When the copper nickel sulfide CuNi6S8 (No. 148) is calculated with r²SCAN, the V_zz at the Cu nucleus is -6.04 ×10²¹ V/m², the EFG asymmetry parameter η at the Cu site is 0.00, the unsigned quadrupole coupling constant (QCC) of Cu is 32.1 MHz, the highest-frequency Cu NQR line is 16.1 MHz, the V_zz at the Ni nucleus is -5.33 ×10²¹ V/m² and the EFG asymmetry parameter η at the Ni site is 0.28.
When the cerium nickel vanadium oxide CeNiV2O8 (No. 164) is calculated with r2SCAN+U, the V_zz at the Ni nucleus is 0.066 ×10²¹ V/m², the EFG asymmetry parameter η at the Ni site is 0.00, the unsigned quadrupole coupling constant (QCC) of Ni is 0.260 MHz, the highest-frequency Ni NQR line is 0.130 MHz, the V_zz at the V nucleus is -0.26 ×10²¹ V/m² and the EFG asymmetry parameter η at the V site is 0.00.
When Ba2MgGa4Sn3 (P-4m2) is calculated with r²SCAN, the V_zz at the Ba nucleus is 2.03 ×10²¹ V/m², the EFG asymmetry parameter η at the Ba site is 0.32, the unsigned quadrupole coupling constant (QCC) of Ba is 11.6 MHz, the highest-frequency Ba NQR line is 5.90 MHz, the V_zz at the Mg nucleus is -0.76 ×10²¹ V/m² and the EFG asymmetry parameter η at the Mg site is 0.00.
We ran r²SCAN on the Sr-Zn-Sn compound Sr2ZnSn3 (No. 194) and found that its V_zz at the Sr nucleus is 1.45 ×10²¹ V/m², its EFG asymmetry parameter η at the Sr site is 0.00, its unsigned quadrupole coupling constant (QCC) of Sr is 10.7 MHz, its highest-frequency Sr NQR line is 1.78 MHz, its V_zz at the Zn nucleus is 9.42 ×10²¹ V/m² and its EFG asymmetry parameter η at the Zn site is 0.00.